[BEEF-vdW] Hf2PtPd (No. 38): theoretical energy gap = 0.00 eV
[GGA-PBEsol] NiAlGe (No. 216), uniaxially strained by +2.4% along [110]: lowest optical-branch frequency at the BZ center (negative for an imaginary mode) = 199.9 cm-1
[GGA-PBEsol] BeZn4STe4 (No. 82): lowest optical-branch frequency at the BZ center (negative for an imaginary mode) = 66.89 cm-1, direction-averaged optical dielectric constant = 8.237, directionally averaged long-wavelength refractive index = 2.870, birefringence Δn (ne − no) = 0.015
[r²SCAN] Zr3N2S (No. 194): formation enthalpy = -1.86 eV atom⁻¹
[optB88-vdW] Mg2Al3GaO8 (No. 8): formation enthalpy = -3.00 eV atom⁻¹
[PET-OMat-S (machine-learned potential)] CoPdNi2 (R3m), -1.2% biaxial strain in the (0001) plane: cell volume per atom = 11.9 Å³ per atom
[r2SCAN+D3(BJ)] ullmannite-type IrBiSe: theoretical energy gap = 0.83 eV
[r²SCAN] Ni2PtTe6 (No. 148): bulk modulus K = 45 GPa
[r²SCAN] FeNi2MgN (No. 123) (remark: without LO-TO splitting): highest optical phonon frequency at Γ = 670 cm-1
[r²SCAN] ScHf3N2S2 (P3m1): ρ = 9.753 g/cm^3, average distance from each atom to its closest neighbor = 2.345 Å, unit-cell parameter a = 3.341 Å, lattice parameter c = 11.84 Å, N-site bond length averaged over the 6 nearest neighbours = 2.255 Å
[GGA-PBEsol] Sc2VAlN (No. 123): formation enthalpy = -0.96 eV atom⁻¹
[HSE] purple plague (AuAl2) (No. 225), -1% (111) biaxial strain: theoretical energy gap = 0.00 eV; vs measured: unstrained AuAl2 (Fm-3m): band gap 0 eV (a metal, no gap)
[GGA-PBEsol] CaPd2AsP3 (No. 44): lowest optical-branch frequency at the BZ center (negative for an imaginary mode) = 48.29 cm-1
[r²SCAN] InAl2NAs2 (No. 119), +3% (001) biaxial strain: E(ε) − E(0) = 14.80 meV per atom, average in-plane normal stress (+ tensile, − compressive) = 4.112 GPa
[PET-OMAD-S (machine-learned potential)] CsKRb2Mg4Sb4 (No. 107): bulk modulus K = 21 GPa
[WC] TaMnCoAl (No. 216): cell volume per atom = 12.8 Å³ per atom
[SevenNet-0 (machine-learned potential)] ScPdNi4 (No. 216), +3% strain along [110], no Poisson relaxation: E(ε) − E(0) = 8.709 meV per atom, uniaxial tensile stress (negative in compression) = 6.957 GPa
[PBEsol+DMFT] TiTa2 (No. 139): largest persistent d-electron local moment in the paramagnet = 0.272 Bohr magnetons, highest instantaneous on-site magnetic moment of the d electrons = 1.632 Bohr magnetons, quasiparticle mass enhancement 1/Z = 1.098
[r²SCAN] Heusler ScCu2In, -1% (001) biaxial strain: lowest optical-branch frequency at the BZ center (negative for an imaginary mode) = 117.6 cm-1
[r²SCAN] CaCdOTe (No. 186) (remark: doubtful): direction-averaged optical dielectric constant = 5.952, directionally averaged long-wavelength refractive index = 2.440
[PBE0] NaLiAu2F8 (No. 12), +2.4% (001) biaxial strain: cell volume per atom = 15.2 Å³ per atom
[LAK] Sn2Ge3C (No. 156): mean density of states in a window of roughly ±0.2 eV centred on EF = 0.086 states/eV per atom
[r²SCAN] L12 NbIr3: mean density of states in a window of roughly ±0.2 eV centred on EF = 0.346 states/eV per atom, ⟨vF⟩ = 6.575 10⁵ m/s
[r²SCAN] Cs2AgAuTe2 (No. 187): formation enthalpy = -0.79 eV atom⁻¹